optB86b-vdW run on SnAg2Au3 in R32, no. 155 finished: mean atomic volume = 18.2 A^3/atom
DFT-r2SCAN run on SnHgSr in P63mc, no. 186 finished: minimum optical phonon frequency ω_min at the Γ point (imaginary modes negative) = 45.58 cm^-1
PET-OMat-S+D3(BJ) (machine-learned potential) run on TaLiNa2S4 in P-42m, no. 111, -2% [100] uniaxial strain (remark: without LO-TO splitting) finished: highest optical phonon frequency at Γ = 469 cm^-1
DFT-r2SCAN run on Y2ZrN3 in P-3m1 finished: ρ_ab (phonon-limited, 300 K) = 17.91 μΩ-cm, c-axis electron-phonon resistivity at 300 K = 32.70 μΩ-cm, λ_ep = 0.407, electron mean free path at 300 K = 8.884 nm